Relaxed structures from a DFT study of Al on In's site next to Si on In's site in In2O3 (Ia-3)

They can include metastable forms and reference structures, such as a clean host or a free molecule. Learned potentials proposed many of the starting structures, and made any amorphous part.

A periodic cell (AlIn62O96Si, charge +1), relaxed in HSE06:
160
Lattice="-10.1395 0 10.1395 -10.1395 0 -10.1395 0 -10.1395 -10.1395" pbc="T T T"
In -10.567 -9.999 -17.774
O -8.979 -9.011 -16.757
O -11.855 -8.789 -16.357
In -10.148 -7.596 -15.541
In -7.632 -9.798 -15.223
O -13.653 -8.942 -14.046
O -9.045 -8.571 -14
O -11.251 -6.617 -14.007
O -6.298 -9.026 -13.693
In -4.758 -10.106 -12.718
In -12.672 -7.594 -12.653
In -7.592 -7.603 -12.664
In -10.466 -5.058 -12.66
O -11.326 -9.018 -11.699
O -8.944 -6.186 -11.691
O -4.139 -8.471 -11.554
O -14.09 -8.572 -11.318
O -6.186 -6.613 -11.308
O -11.263 -3.47 -11.323
O -8.551 -8.949 -11.24
O -11.702 -6.239 -11.248
In -10.124 -7.601 -10.477
Si -2.602 -10.132 -10.162
In -12.675 -9.802 -10.135
In -7.564 -5.426 -10.122
In -12.673 -4.697 -10.139
In -4.943 -7.659 -9.833
In -15.217 -7.601 -9.796
In -10.124 -2.519 -9.795
O -11.813 -1.006 -9.177
O -3.695 -9.453 -9.113
O -6.521 -8.96 -9.027
O -16.802 -8.947 -9.044
O -11.251 -8.569 -8.95
O -13.636 -6.24 -9.034
O -8.566 -3.882 -9.02
O -14.08 -3.466 -8.953
O -8.981 -6.646 -8.933
O -3.324 -6.457 -8.853
O -14.025 -9.022 -8.567
O -1.143 -8.253 -8.624
O -16.395 -6.184 -8.584
O -6.166 -6.242 -8.581
O -11.325 -3.857 -8.564
O -9.034 -1.09 -8.569
In -17.751 -7.596 -7.604
In -12.673 -7.597 -7.615
In -7.551 -7.618 -7.602
In -4.674 -5.161 -7.56
In -14.868 -5.058 -7.612
In -9.787 -5.068 -7.607
In -12.689 -2.492 -7.601
In -7.617 -2.536 -7.597
Al -2.308 -7.398 -7.481
O -1.212 -6.165 -6.665
O -8.911 -9.027 -6.625
O -11.328 -6.17 -6.641
O -16.403 -3.956 -6.634
O -6.255 -3.989 -6.641
O -14.008 -1.073 -6.65
O -16.338 -8.574 -6.29
O -6.111 -8.602 -6.298
O -3.771 -6.785 -6.319
O -14.094 -6.626 -6.286
O -9.04 -3.497 -6.269
O -11.269 -1.469 -6.323
O -11.688 -8.945 -6.21
O -18.728 -6.259 -6.175
O -8.567 -6.277 -6.188
O -3.506 -3.916 -6.164
O -13.641 -3.847 -6.198
O -6.644 -1.201 -6.188
In -10.138 -7.613 -5.412
In -5.076 -2.552 -5.414
In -15.214 -2.527 -5.408
In -7.591 -9.811 -5.069
In -12.682 -5.407 -5.083
In -17.743 -4.724 -5.065
In -7.605 -4.736 -5.074
In -12.685 -0.279 -5.078
In -2.514 -5.417 -5.047
In -15.228 -7.591 -4.754
In -5.033 -7.624 -4.75
In -10.156 -2.517 -4.751
O -13.638 -8.935 -4.016
O -16.785 -6.265 -3.953
O -6.629 -6.287 -3.974
O -11.7 -3.88 -3.97
O -8.585 -1.201 -3.961
O -11.29 -6.685 -3.854
O -1.552 -3.849 -3.944
O -16.32 -3.503 -3.87
O -6.185 -3.508 -3.878
O -14.092 -1.555 -3.883
O -9.082 -8.605 -3.837
O -3.951 -1.556 -3.844
O -6.293 -9.023 -3.503
O -14.035 -6.151 -3.548
O -3.879 -6.176 -3.517
O -8.951 -3.967 -3.518
O -19.079 -3.948 -3.496
O -11.344 -1.111 -3.529
In -12.771 -7.594 -2.531
In -7.659 -7.606 -2.534
In -15.558 -5.074 -2.526
In -10.485 -5.097 -2.545
In -5.425 -5.08 -2.545
In -12.68 -2.552 -2.536
In -17.725 -2.532 -2.533
In -7.615 -2.547 -2.548
In -2.523 -2.515 -2.54
In -14.879 -0.001 -2.52
In -9.799 -0.001 -2.536
O -3.885 -3.894 -1.574
O -6.221 -1.138 -1.577
O -8.993 -6.216 -1.545
O -14 -3.991 -1.539
O -16.416 -1.095 -1.542
O -6.211 -6.659 -1.21
O -11.258 -3.552 -1.192
O -19.152 -1.582 -1.19
O -9.015 -1.567 -1.202
O -8.764 -8.948 -1.074
O -11.739 -6.339 -1.127
O -16.768 -3.862 -1.104
O -6.644 -3.895 -1.129
O -13.649 -1.214 -1.105
O -11.669 -9.319 -1.038
O -3.412 -1.082 -1.015
In -15.205 -2.557 -0.32
In -5.096 -2.547 -0.346
In -10.27 -7.625 -0.198
In -7.625 -5.426 -0.015
In -12.666 -4.795 0.035
In -17.778 -0.338 0.012
In -7.586 -0.344 -0.006
In -10.142 -2.541 0.33
O -8.575 -3.866 1.108
O -11.711 -1.206 1.124
O -8.998 -6.617 1.197
O -14.092 -3.601 1.207
O -16.346 -1.575 1.201
O -6.206 -1.594 1.178
O -11.331 -3.966 1.564
O -8.943 -1.102 1.555
In -9.779 -5.065 2.532
In -12.674 -2.564 2.538
In -7.614 -2.535 2.538
In -15.562 -0.005 2.53
In -10.472 0.001 2.531
In -5.356 -0.04 2.457
O -14.025 -1.15 3.501
O -9.025 -3.501 3.878
O -11.263 -1.571 3.89
O -6.622 -1.196 3.936
In -12.679 -0.336 5.044
In -10.125 -2.524 5.418
O -8.579 -1.194 6.2
O -11.347 -1.055 6.667
In -9.831 -0.033 7.661

A periodic cell (AlIn62O96Si, charge +1), relaxed in DD-r2SCAN (23.2% exact exchange):
160
Lattice="-10.079 0 10.079 -10.079 0 -10.079 0 -10.079 -10.079" pbc="T T T"
In -10.501 -9.94 -17.667
O -8.923 -8.957 -16.657
O -11.783 -8.736 -16.258
In -10.088 -7.549 -15.446
In -7.586 -9.739 -15.13
O -13.57 -8.884 -13.962
O -8.993 -8.518 -13.913
O -11.18 -6.576 -13.919
O -6.262 -8.973 -13.608
In -14.789 -10.077 -12.581
In -4.73 -10.047 -12.642
In -7.546 -7.555 -12.586
In -12.596 -7.546 -12.576
In -10.402 -5.025 -12.583
O -11.261 -8.965 -11.627
O -8.886 -6.143 -11.619
O -4.112 -8.424 -11.481
O -14.008 -8.518 -11.25
O -11.194 -3.447 -11.257
O -8.5 -8.891 -11.168
O -6.144 -6.572 -11.24
O -11.631 -6.201 -11.176
In -10.063 -7.554 -10.413
Si -2.584 -10.072 -10.102
In -12.599 -9.742 -10.072
In -7.518 -5.39 -10.059
In -12.596 -4.668 -10.076
In -4.915 -7.609 -9.773
In -15.125 -7.552 -9.735
In -10.063 -2.502 -9.736
O -3.671 -9.398 -9.054
O -11.737 -1.002 -9.124
O -16.7 -8.888 -8.989
O -6.483 -8.901 -8.976
O -13.554 -6.202 -8.981
O -8.514 -3.854 -8.968
O -11.181 -8.516 -8.892
O -8.931 -6.604 -8.876
O -13.996 -3.441 -8.896
O -3.306 -6.418 -8.803
O -1.138 -8.207 -8.577
O -13.938 -8.968 -8.513
O -6.134 -6.199 -8.528
O -16.299 -6.14 -8.529
O -11.258 -3.836 -8.511
O -8.975 -1.079 -8.515
In -10.409 -10.077 -7.561
In -12.597 -7.55 -7.567
In -7.508 -7.571 -7.557
In -17.643 -7.547 -7.555
In -14.778 -5.024 -7.565
In -9.73 -5.037 -7.561
In -12.61 -2.475 -7.553
In -4.648 -5.129 -7.511
In -7.572 -2.518 -7.55
Al -2.298 -7.356 -7.438
O -8.857 -8.974 -6.584
O -11.262 -6.129 -6.599
O -1.206 -6.128 -6.625
O -6.22 -3.966 -6.601
O -16.307 -3.931 -6.593
O -13.919 -1.061 -6.607
O -16.237 -8.521 -6.251
O -6.072 -8.548 -6.261
O -3.752 -6.745 -6.282
O -11.195 -1.46 -6.285
O -11.619 -8.888 -6.168
O -14.013 -6.584 -6.247
O -13.557 -3.82 -6.156
O -8.988 -3.476 -6.231
O -18.615 -6.221 -6.133
O -8.515 -6.241 -6.147
O -3.485 -3.889 -6.124
O -6.605 -1.195 -6.145
In -10.077 -7.565 -5.378
In -15.122 -2.508 -5.373
In -5.046 -2.535 -5.38
In -7.546 -9.751 -5.036
In -12.607 -5.374 -5.05
In -2.497 -5.383 -5.016
In -17.636 -4.693 -5.032
In -7.561 -4.708 -5.042
In -12.607 -0.275 -5.044
In -5.004 -7.576 -4.72
In -15.136 -7.544 -4.722
In -10.096 -2.501 -4.721
O -13.556 -8.881 -3.993
O -6.59 -6.251 -3.95
O -16.685 -6.227 -3.929
O -11.631 -3.853 -3.946
O -1.542 -3.823 -3.923
O -6.147 -3.487 -3.851
O -14.009 -1.544 -3.854
O -8.533 -1.194 -3.938
O -9.031 -8.551 -3.808
O -11.219 -6.646 -3.828
O -16.218 -3.478 -3.843
O -3.932 -1.548 -3.82
O -6.255 -8.969 -3.48
O -13.947 -6.114 -3.521
O -3.853 -6.133 -3.494
O -18.962 -3.923 -3.472
O -8.897 -3.945 -3.494
O -11.278 -1.1 -3.504
In -12.687 -7.555 -2.514
In -7.611 -7.561 -2.514
In -10.424 -5.065 -2.528
In -15.463 -5.041 -2.51
In -5.392 -5.048 -2.526
In -17.62 -2.513 -2.516
In -12.604 -2.535 -2.518
In -7.569 -2.53 -2.531
In -2.509 -2.5 -2.525
In -9.741 0.001 -2.518
O -3.86 -3.873 -1.563
O -6.187 -1.127 -1.565
O -8.937 -6.174 -1.533
O -13.914 -3.968 -1.528
O -16.32 -1.083 -1.531
O -6.17 -6.617 -1.201
O -11.189 -3.528 -1.184
O -19.042 -1.567 -1.183
O -8.963 -1.556 -1.194
O -8.706 -8.889 -1.062
O -11.669 -6.301 -1.117
O -6.604 -3.867 -1.117
O -16.668 -3.834 -1.093
O -13.567 -1.206 -1.093
O -11.595 -9.265 -1.04
O -3.392 -1.077 -1.008
In -15.114 -2.539 -0.315
In -5.064 -2.529 -0.342
In -10.203 -7.574 -0.196
In -7.579 -5.389 -0.011
In -12.592 -4.767 0.037
In -17.67 -0.332 0.014
In -7.54 -0.338 -0.003
In -10.082 -2.524 0.33
O -8.523 -3.838 1.102
O -11.641 -1.2 1.116
O -8.947 -6.576 1.195
O -14.013 -3.578 1.204
O -16.245 -1.563 1.198
O -6.163 -1.581 1.177
O -8.887 -1.09 1.548
O -11.266 -3.945 1.557
In -5.319 -0.032 2.445
In -9.722 -5.032 2.52
In -12.599 -2.548 2.523
In -7.567 -2.515 2.525
In -15.468 -0.003 2.518
O -13.939 -1.139 3.48
O -8.974 -3.476 3.855
O -11.193 -1.561 3.865
O -6.581 -1.187 3.918
In -12.604 -0.334 5.013
In -10.065 -2.505 5.387
O -8.53 -1.184 6.164
O -11.284 -1.045 6.627
In -9.78 -0.026 7.62
